Calculated properties

| Formula | Symmetry | System | observed | Method | Remark | Work function Φ [eV] |
|---|---|---|---|---|---|---|
| rhodium palladium arsenide RhPdAs | P-62m, hexagonal | (10-10) surface, 5.6-Å-thick slab | - | mBEEF | - | 4.69 |
| hafnium nitride HfN | P63/mmc, hexagonal | (10-10) surface, 10.8-Å-thick slab | HfN (Fm-3m): work function = 3.7 eV | r²SCAN | - | 3.95 |
| Pt-Ag-Bi compound PtAgBi6 | R-3, rhombohedral | (11-20) surface, 3.5-Å-thick slab | - | GGA-PBEsol | - | 4.38 |
| K-Sr-Bi compound KSrBi | P63/mmc, hexagonal | (10-10) surface, 20.4-Å-thick slab | - | r²SCAN | - | 3.66 |
| Ge2Si3C5 | - | P-on-Si substitution (P_Si) (site 2 of 3) in a sheet, 1/12 substitution | - | LDA | doubtful | 4.49 |
| Zr2Al3 | - | (110) film, about 9 Å thick ({210} on the underlying cubic axes), with Zn for the outermost Al | - | r²SCAN | - | 3.42 |
| Ag7Cu2 | P-1 | (100) surface, 9.3 Å film | - | mTASK | doubtful | 3.46 |
| strontium nickel silicide SrNiSi3 | I4mm, tetragonal | (1 0 0) surface, 8.3-Å-thick slab | - | LDA | - | 3.95 |
| Co-Cu-Ga compound Co4CuGa5 | P4/mmm, tetragonal | (1 1 0) surface, 6.0-Å-thick slab | - | r²SCAN | doubtful | 4.84 |
| Au-Ag compound Au3Ag2 | I4/mmm, tetragonal | (1 1 0) surface, 8.1-Å-thick slab | - | GGA-PBEsol | - | 4.83 |
| LaCo2 | P6/mmm | (11-20) surface, 9.7 Å film | - | GGA-PBEsol | - | 3.36 |
| V-W-Mo compound V3W2Mo3 | Immm, orthorhombic | (1 0 0) surface, 7.7-Å-thick slab | - | GGA-PBEsol | - | 4.11 |
| VTi3C2Sb2(11-20) | P3m1, trigonal | 4.8-Å-thick slab | - | r²SCAN+SOC | - | 4.14 |
| Ce-Pd-Pb compound Ce2Pd2Pb | P4/mbm, tetragonal | (1 0 0) surface, 7.8-Å-thick slab | - | GGA-PBEsol | - | 2.90 |
| Sr-Rh-Ni-Ga compound SrRhNiGa2 | I-4m2, tetragonal | (1 0 0) surface, 6.2-Å-thick slab | - | r²SCAN | - | 3.56 |
| iridium phosphide IrP2 | P21/c, monoclinic | (0 1 0) surface, 14.5-Å-thick slab | - | r²SCAN+D3(BJ)-ATM | - | 5.10 |
| Pt-Au compound PtAu3 | Pmmm, orthorhombic | (1 1 0) surface, 9.3-Å-thick slab | - | GGA-PBEsol | - | 5.50 |
| HfNbWC3 | P3m1 | (11-20) surface, 7.9 Å film | - | HSE | - | 3.73 |
| Ti-Ta-Ru-Al compound TiTa2Ru4Al | - | (110) thin film, around 9 angstroms thick, outermost aluminum swapped out for silver | - | GGA-PBEsol | - | 4.78 |
| Ta-Fe-Co compound Ta2Fe3Co | - | (10-10) thin film, roughly 12 angstroms thick, using the ordered phase's crystallographic axes | - | GGA-PBEsol | - | 4.36 |
| Ti-Pt compound TiPt5 | - | (100) thin film, around 10 angstroms thick, outermost platinum swapped out for iridium | - | v2-sregTM | - | 5.25 |
| yttrium cobalt silicide YCo2Si2 | I4/mmm, tetragonal | (1 0 0) surface, 3.8-Å-thick slab | - | GGA-PBEsol | - | 4.27 |
| zirconium tantalum tin selenide ZrTaSn2Se8 | P2/m, monoclinic | nanosheet, 1-layer | - | r²SCAN+D3(BJ) | doubtful | 5.53 |
| Ni-Mn-In compound Ni2MnIn | Fm-3m, cubic | (1 1 0) surface, 4.2-Å-thick slab | - | AM05 | - | 4.24 |
| ZrNbCGe | P-3m1 | (11-20) surface, 6.5 Å film | - | HSE | - | 3.63 |
| Sc-Pd-In compound Sc3Pd2In3 | P-62m, hexagonal | (10-10) surface, 19.2-Å-thick slab | - | HSE | - | 3.61 |
| Pt-Ag compound Pt4Ag | I4/m, tetragonal | (1 0 0) surface, 9.4-Å-thick slab | - | GGA-PBEsol | - | 5.29 |
| Pt2Cu | Pnma | (001) surface, 8.1 Å film | - | r²SCAN | - | 5.12 |
| yttrium carbide Y3C | Immm, orthorhombic | (0 1 0) surface, 5.0-Å-thick slab | - | GGA-PBEsol | - | 2.81 |
| Mg-Y compound Mg3Y2 | P4/mmm, tetragonal | (1 1 0) surface, 7.9-Å-thick slab | - | HSE | - | 3.64 |
| Sc-Rh-Cu compound Sc3Rh4Cu | R-3m, rhombohedral | (10-10) surface, 6.4-Å-thick slab | - | rev-vdW-DF2 | - | 4.11 |
| calcium zinc silicide CaZn2Si2 | I4/mmm, tetragonal | (1 0 0) surface, 4.2-Å-thick slab | - | GGA-PBEsol | - | 3.65 |